- Ge1 O6 Se2 in P2_1/c, no. 14, carbon substituting for oxygen (C_O), Wyckoff position 4e (0.28, 0.16, 0.98), at the chemical potential limit most favorable to the defect: r2SCAN with HSE06 band edges formation energy E_f of the defect with charge +1 for a Fermi level at the top of the valence band 3.25 eV, formation energy E_f of the defect with charge -1 for a Fermi level at the top of the valence band 9.84 eV, formation energy E_f of the defect with charge -2 for a Fermi level at the top of the valence band 13.87 eV